{"compound": "hexagonal tantalum disilicide (TaSi2)", "space_group": "P6222", "system": "In diffusing by the vacancy mechanism, on Si's site, paired with a vacancy of Si", "method": "r²SCAN", "net Bader charge of the In atom in the transition state [e]": -0.01, "magnetic moment of In at the transition state [Bohr magnetons]": 0, "V_rel (saddle point) [Å^3]": 9.3, "shortest In-Si interatomic distance at the saddle point [angstrom]": 2.65, "shortest In-Ta interatomic distance at the saddle point [angstrom]": 2.71}
{"compound": "indium in place of an tantalum atom in amorphous Cu50Ta50", "system": "mean over sites", "method": "r²SCAN", "remark": "a learned potential made the glass", "Bader charge of In [e]": -0.16, "Bader volume of In [Å^3]": 18.1, "magnetic moment of In [Bohr magnetons]": 0, "dNN of In [angstrom]": 2.58}
{"compound": "indium(III) phosphide (InP)", "system": "Os(In), charge +1, atom: In with 4 P at 2.55 to 2.64 Å, 4.1 Å from the defect", "method": "r²SCAN", "QTAIM atomic charge of In in the ground state [e]": 0.81, "Bader charge difference Δq of In (defective minus pristine crystal) [e]": -0.01}
{"compound": "TiN(111), with a full layer of NH in the places of the next N", "system": "In atom (in C2H6In; bonded to 2 C, and to 2 N of the surface) of the adsorbed product of the step N-H* + InMe3 → N-InMe2* + CH4, coverage 1.08 per nm²", "method": "r2SCAN on r2SCAN+rVV10 geometries", "remark": "an idealized termination; the product may have lower forms", "Q_Bader of In (ground state) [e]": 1.38}
{"compound": "orthorhombic molybdenum hemicarbide (Mo2C)", "space_group": "Pbcn", "system": "In diffusing by the vacancy mechanism, on Mo's site, paired with a vacancy of Mo, axes a < c < b", "method": "r²SCAN", "QTAIM charge of In in the ground-state configuration [e]": 0.69, "In magnetic moment in the lowest-energy configuration [Bohr magnetons]": 0, "ground-state relaxation volume [Å^3]": -0.6, "nearest indium-carbon separation in the lowest-energy state [angstrom]": 2.64, "nearest indium-molybdenum separation in the lowest-energy state [angstrom]": 2.68}
{"compound": "interstitial In in amorphous Y2O3", "system": "charge +1, mean over cells' lowest sites", "method": "r²SCAN", "remark": "a learned potential made the glass", "Bader charge of In [e]": 0.66, "total spin moment M_tot [Bohr magnetons]": 0.0}
{"compound": "cubic trinickel silicide (Ni3Si)", "space_group": "Pm-3m", "system": "In(Ni)", "method": "r²SCAN", "Bader charge on In [e]": 0.48, "local magnetic moment on In [Bohr magnetons]": 0, "relaxation volume [Å^3]": 11.0, "d_min(In-Ni) [angstrom]": 2.51, "d_min(In-Si) [angstrom]": 2.67}
{"compound": "orthorhombic nickel monosilicide (NiSi)", "space_group": "Pnma", "system": "additional atom of indium, having taken the site of one Ni, which it pushed off", "method": "r²SCAN", "Bader charge on In [e]": 0.53, "local magnetic moment on In [Bohr magnetons]": 0, "relaxation volume [Å^3]": 27.4, "d_min(In-Ni) [angstrom]": 2.48, "d_min(In-Si) [angstrom]": 2.53}
{"compound": "Si(100)-(2×1), with one OH and one H on each dimer, and every OH on the same side of the row", "system": "In atom (bonded to 3 Cl, and to O of the surface) of intact adsorbed InCl3, coverage 0.85 per nm²", "method": "r2SCAN on r2SCAN+rVV10 geometries", "remark": "the surface is metastable, as it has a lower form; less sure, as electrons probably drifted into a level that the hole pulls down", "In Bader charge (core-hole state, incl. hole charge) [e]": 2.04, "number of electrons gained by the adsorbate on core-hole formation from Bader analysis, which overestimates the charge transfer": 0.24}
{"compound": "tetragonal N3Nb4", "space_group": "I4/mmm", "system": "In(i)", "method": "r²SCAN", "Bader charge on In [e]": -0.51, "local magnetic moment on In [Bohr magnetons]": 0, "relaxation volume [Å^3]": 20.4, "d_min(In-Nb) [angstrom]": 2.49, "d_min(In-N) [angstrom]": 3.04}